DFT-r2SCAN predicts that cubic Al20ScV2 [#227] has a spin polarisation of the current, negative for the minority spin of 0.00 %, a lowest plasma frequency of any direction of 2.61 eV, a highest plasma frequency of any direction of 2.61 eV, a resistivity times mean free path of 29.9 10⁻¹⁶ Ω m², a resistivity times mean free path, along the best axis of 29.9 10⁻¹⁶ Ω m² and a resistivity times mean free path, along the worst axis of 29.9 10⁻¹⁶ Ω m².